Simulation summary

Crystal & System & Method & Remark & ¹⁷O NMR quadrupolar coupling parameter C_Q [MHz] \\
\hline
non-crystalline InGaZnO4 formed by cooling at 270 kelvin per picosecond & O atom (bonded to 2 In and 1 Zn; 2.73 Å from the defect) at interstitial H (charge -1; as H on metal; nearest metals In at 1.8 Å, In at 2.8 Å, Zn at 3.1 Å, Ga at 3.1 Å and Zn at 3.3 Å) & LAK on r²SCAN geometries & such values missed their lab check; a learned potential made the glass; usually not the lowest form at this charge & 4.00 \\